Computed values

Crystal & Case & Theory & Distance from the P atom to its nearest neighbour, S (charge +3) [Å] & Displacement of the P atom from the lattice site (charge +3) [Å] & Distance from the P atom to its nearest neighbour, S (charge +1) [Å] & Displacement of the P atom from the lattice site (charge +1) [Å] & Distance from the P atom to its nearest neighbour, S (charge 0) [Å] & Displacement of the P atom from the lattice site (charge 0) [Å] \\
\hline
sphalerite (zinc sulphide) & point defect P_Zn & DD-RSH-CAM & 2.06 & 0.01 & 2.20 & 0.26 & 2.25 & 0.86 \\